Calculated properties

We ran DFT-r2SCAN on the recoil ejection of HfF from the surface of monoclinic HfO2(-111), initially bare, with O replaced by 2 F at 1.5 per nm² (whole-group outward normal kick of HfF (shared ligands counted), surface bonds 6 Hf-O + 1 F-Hf, Hf depth 1.93 Å below the highest atom, 1.31 nm² cell at 0 K) and found that its mean Bader charge of the O bonded to it (before the kick) is -1.30 e.